Formula	Symmetry	Case	Method	Remark	Result
wurtzite GaN	P63mc	Li on Ga's site, charge +1, spin 3/2, about Cs symmetry, nucleus: Ga with 4 N at 1.93 to 1.95 Å, 1.95 Å from the atom with the most spin, mean of 2 alike	HSE06	a lower, rearranged state exists; the ground state is unsure	CQ(⁶⁹Ga) 15.0 MHz; EFG asymmetry parameter η 0.17; spin-up minus spin-down electron count in the atom's Voronoi cell -0.005 electrons; PAW-sphere s spin population of the atom -0.006 electrons; p-projected spin magnetization within the atom's PAW sphere -0.007 electrons; Nd↑ − Nd↓ in the atom's PAW sphere 0.011 electrons
monoclinic InGaZnO4 (indium gallium zinc oxide)	P2/m	F_{i}, Ga and Zn ordered in rows, charge 0, spin 1/2, about Cs symmetry, nucleus: Ga with 4 O at 1.81 to 1.86 Å, 1.81 Å from the atom with the most spin	r²SCAN on HSE06 geometries	-	CQ(⁶⁹Ga) 17.4 MHz; spin-up minus spin-down electron count in the atom's Voronoi cell -0.008 electrons